DFT results

1. Al₂In₄P₅As (#8), neutral In vacancy (V_In) (site 2 of 4), supercell size: 48 atoms: DFT (PBEsol) net spin magnetic moment per cell 0.904 μ_B, largest local spin magnetic moment μ_spin 0.204 μ_B
2. (0 1 0) FeNb₈ surface (#69), 19.4 Å slab: HISS (remark: doubtful: it includes the strain energy of another functional's geometry) γ_surf 2.55 J m-2
3. Li2CdGe (Fm-3m), (110) surface, 4.5 Å film: DFT (PBEsol) γ_surf 0.54 J m-2
4. ZnIr₃Fe₂ (#123): DFT (PBEsol) total magnetic moment per atom 0.60 μB/atom
5. MnAsS₄, neutral antisite S on the As sublattice (S_As) in a sheet, supercell size: 36 atoms: DFT (PBEsol) electronic DOS in a window of about ±0.4 eV centered on the Fermi energy 0.292 states/eV per atom, spin polarization near the Fermi level -38.42 %, net spin magnetic moment per cell 13 μ_B, largest local spin magnetic moment μ_spin 2.298 μ_B
6. MoW₂NbS₈ (#44), Sb dopant on a W site (Sb_W), sublattice concentration 1/4: rev-vdW-DF2 electronic DOS in a window of about ±0.4 eV centered on the Fermi energy 0.384 states/eV per atom
7. AlMg₃Ba₂Ge₄ (#115), neutral Ba vacancy (V_Ba), 30-site supercell, all Δμ = 0 relative to the elemental phases: MACE-MPA-0 (machine-learned potential) formation energy E_f 2.32 eV
8. (1 1 0) AuSrAs surface (#109), 12.4 Å slab: BEEF-vdW (remark: doubtful: it includes the strain energy of another functional's geometry) γ_surf 0.54 J m-2
9. Al₅Ni₄Co₃Ti₂ (#99), Li dopant on a Ni site (Li_Ni) (site 3 of 4), dopant: Li, 25%: DFT (PBEsol) electronic DOS in a window of about ±0.4 eV centered on the Fermi energy 0.679 states/eV per atom, spin polarization near the Fermi level 1.73 %, net spin magnetic moment per cell 0.287 μ_B, largest local spin magnetic moment μ_spin 0.196 μ_B
10. Nb2CuSi2 (Immm), (100) surface, 5.5 Å film: DFT (PBEsol) E_vac − EF 4.45 eV
11. Pr2O2S (P-3m1): r2SCAN meta-GGA total magnetic moment per atom 0.80 μB/atom
12. InMgLi₂ (#225): HSE06 hybrid DFT electronic DOS in a window of about ±0.2 eV centered on the Fermi energy 0.265 states/eV per atom, mean carrier speed at the Fermi energy 11.36 10⁵ m/s
13. ZrTeHI (#160), atomically thin sheet, 4-layer: rVV10 cleavage energy Ecl 0.54 J m-2
14. Pt₃NaO₄ (#223), C dopant on an O site (C_O), sublattice concentration 1/16: r2SCAN meta-GGA electronic DOS in a window of about ±0.4 eV centered on the Fermi energy 0.178 states/eV per atom
15. (0 1 0) TaLaN₂O surface (#11), 7.8 Å slab: HSE06 hybrid DFT γ_surf 0.98 J m-2
16. Be17Hf2 (R-3m), Zr substituting for Hf, 1 in 4: r2SCAN+SOC substitution energy -0.12 eV
17. Pt₉Mg₂Sb (#123): DFT-LDA electronic DOS in a window of about ±0.4 eV centered on the Fermi energy 0.626 states/eV per atom
18. (0 0 1) SnAgBa surface (#198), 14.5 Å slab: TASK electronic DOS in a window of about ±0.2 eV centered on the Fermi energy 0.483 states/eV per atom
19. Zr₂Hf₄CN₅ (#12): r2SCAN+SOC electronic DOS in a window of about ±0.4 eV centered on the Fermi energy 0.257 states/eV per atom
20. A15 V₃Ge, Be dopant on a Ge site (Be_Ge), sublattice concentration 1/8: HSE06 hybrid DFT electronic DOS in a window of about ±0.4 eV centered on the Fermi energy 0.931 states/eV per atom
21. Rb3AlF6 (I4/m), neutral Rb vacancy (8-fold site), 30-atom cell, from the pure elements: SevenNet-0 (machine-learned potential) formation energy E_f 4.45 eV
22. AuSnSb (P3m1), neutral Sb interstitial, 27-atom cell, from the pure elements: r2SCAN meta-GGA (remark: doubtful) formation energy E_f 0.77 eV
23. (112̄0) LaCsTe₂ surface (#160), 7.0 Å slab: PBEsol+D3(BJ) (remark: doubtful: it includes the strain energy of another functional's geometry) γ_surf 0.69 J m-2
24. LaPtSn2 (P21/m), Bi substituting for Sn (site 1 of 3), 1 in 16: r2SCAN meta-GGA electronic DOS in a window of about ±0.4 eV centered on the Fermi energy 0.340 states/eV per atom
25. Y2IrSi2 (P4/mbm), (100) surface, 9.7 Å film: DFT (PBEsol) E_vac − EF 3.37 eV
26. Y₂I₃ (#12), La dopant on an Y site (La_Y) (9-fold site), sublattice concentration 1/12: PET-OMat-S+D3(BJ) (machine-learned potential) substitution energy 0.08 eV
27. Sn₃PbSr₂Se₉ (#5): HSE06 hybrid DFT calculated band gap Eg 0.00 eV
28. ZB InAs, Ti dopant on an In site (Ti_In), sublattice concentration 1/16: PET-OMat-S (machine-learned potential) substitution energy 0.04 eV
29. MgLa2GeO6 (R-3), H substituting for O, 1 in 18: HSE06 hybrid DFT substitution energy 6.21 eV
30. CuAuF₆ (#148), Zn dopant on an Au site (Zn_Au), sublattice concentration 1/4: r2SCAN meta-GGA (remark: doubtful: two programs disagree under PBEsol) net spin magnetic moment per cell 0.000 μ_B, largest local spin magnetic moment μ_spin 0.001 μ_B
31. (1 1 0) CrMo₄ surface (#87), 14.6 Å slab: DFT-LDA electronic DOS in a window of about ±0.2 eV centered on the Fermi energy 0.813 states/eV per atom
32. (1 1 0) PdMn₂Hf₃ surface (#123), 4.5 Å slab: SevenNet-l3i5 (machine-learned potential) γ_surf 1.42 J m-2